DFT (r2SCAN) run on ordered K0.75Li0.25Si (Pnma) finished: volume = 30 Å³/atom
r2SCAN+U run on Ni4GeO6 (Pmma) finished: bulk modulus = 179 GPa
optB86b-vdW run on Zr3Te2 (I4/mmm) finished: density = 7.01 g/cm³, energy above competing phases = 54 meV/atom, states at Fermi level = 0.56 per eV per atom
DFT (r2SCAN) run on Y2Mn2B7C (Pmc2_1), (112) surface plane finished: surface energy = 2.0 J/m2
r2SCAN, against HSE06's band edges run on CaAl2O4 (P2_1/m), Ag_i defect finished: defect's donor level, below the conduction-band bottom = 1.51 eV, defect's deepest level, from the nearer band edge = 1.51 eV, defect's acceptor level, above the valence-band top = 5.83 eV
DFT (r2SCAN) run on Ac2Co (Pnma) finished: net magnetic moment = 0.0 μB/atom
BEEF-vdW, on RPBE's structures run on Ti5C4O2 (C2/m), (001) surface finished: adsorption energy of H by BEEF-vdW = -0.33 eV
hybrid DFT (HSE06) run on Ac2FeAlO6 (R-3) finished: calculated band gap = 3.6 eV
DFT (r2SCAN) run on Pd2Ag5Au5 (C2/m) finished: net magnetic moment = 0.0 μB/atom
hybrid DFT (HSE06) run on KBi2OS2Cl (P4/nmm) finished: calculated band gap = 1.4 eV
DFT (r2SCAN) run on LiScO2 (R-3m), (10-14) surface finished: surface energy = 1.0 J/m2
DFT (r2SCAN) run on orthorhombic Gd2TiO5 finished: volume = 14 Å³/atom
DFT (r2SCAN) run on CaZr4O9 (C2/m) finished: net magnetic moment = 0.0 μB/atom
HSEsol run on K40Cu8PtO16Se7 (I4/mmm) finished: formation energy = -1.1 eV/atom
DFT (r2SCAN) run on CsZnScSe2S (Cmcm), elements: metals finished: energy of the cheapest swap of two unlike atoms = 1.49 eV
DFT (r2SCAN) run on K4Sc14S21 (C2/m), (001) surface plane finished: work function = 0.8 eV